{"compound": "Y3Ga2AlN6", "space_group": "Cm", "method": "SevenNet-l3i5+D3(BJ) (machine-learned potential)", "formation energy [eV per atom]": -1.12}
{"compound": "hexagonal Na3Sb", "system": "uniaxial strain ∥ [1-100]: +3%", "method": "PBEsol", "energy relative to the unstrained cell [meV/atom]": 2.159, "uniaxial stress, positive in tension [GPa]": 0.982}
{"compound": "TaWCo6", "space_group": "P-6m2", "system": "+0.75% equibiaxial strain in (11-20)", "method": "PBEsol", "lattice constant a [Å]": 5.093, "lattice constant c [Å]": 4.100, "density [g/cm³]": 13.04, "mean distance to the nearest neighbour [Å]": 2.451, "shortest distance from Co to its first shell of neighbours [Å]": 2.399, "longest distance from Co to its first shell of neighbours [Å]": 2.681}
{"compound": "ordered Cs0.25K0.75Cl", "space_group": "R-3m", "system": "uniaxial strain ∥ [11-20]: -1.6%", "method": "PBE", "hole mass (harmonic mean over directions) [m_e]": 1.874, "energy relative to the unstrained cell [meV/atom]": 0.569, "uniaxial stress, positive in tension [GPa]": -0.280}